α-cristobalite SiO2(101) with 4.9 single silanols per nm², reaction O-H* + AsCl3 → O-AsCl2* + HCl (first ligand exchange), 1.63 nm² cell by transition-state theory on RPBE//r2SCAN+rVV10 (remark: r2SCAN+rVV10 missed its lab check on barriers) => log10(r/s⁻¹) per free site from the gas at 1 Torr and 100 °C -16.0, log10(r/s⁻¹) per free site from the gas at 1 Torr and 200 °C -12.6, log10(r/s⁻¹) per free site from the gas at 1 Torr and 300 °C -10.3, log10(r/s⁻¹) per free site from the gas at 1 Torr and 400 °C -8.7